{"compound": "Pt2CuAl", "space_group": "I4/mmm", "system": "Sn substituting for Al, 1 in 8", "method": "mBEEF", "N(E) within ~0.4 eV of EF [states/eV per atom]": 0.245}
{"compound": "ZrPt4Pd", "space_group": "Cmcm", "method": "DFT-PBEsol", "average volume per atom [A^3/atom]": 15.6}